DFT results

Task: estimate the r2SCAN on r2SCAN+rVV10 geometries result for a surface Mo atom (bonded to 10 Mo, and to 2 C of the adsorbate; 0.1 Å above the adsorbate-free surface's top heavy atom; one of 2 alike) beside intact adsorbed Ru(EtCp)2 on uncovered (110) face of molybdenum (coverage 0.89 per nm²) (remark: partly dissociated, with a bond stretched by over 18%).
Answer: net Bader charge of the molybdenum atom in the ground state 0.19 e, Bader charge of Mo with the core hole (hole charge included) -0.27 e and range (max − min) of Mo 3d5/2 shifts over like atoms in the initial-state approximation 0.13 eV